First-principles data

With r²SCAN, we obtain for a Si dangling bond (backed by three Si, a centre of the Pb family) with Sb in place of the Si near the interface of (001) silicon with a Si4O5N2 overlayer (at a depth of 0.9 Å in the Si from interface 1) (remark: one site in one model; not checked against measurements) a passivation reaction energy (negative if exothermic) exchanging atoms with rhombohedral Sb and Si (Fermi level at mid-gap of Si) of -0.30 eV.
Calculations on a Si dangling bond (backed by three Si) with Sb in place of the Si near the interface of Si2N2O on Si(001) (1.0 Å into the Si from interface 2) with HSE (remark: one site in one model; not checked against measurements) yield a passivation reaction energy (negative if exothermic) exchanging atoms with rhombohedral Sb and Si (Fermi level at mid-gap of Si) of -0.97 eV.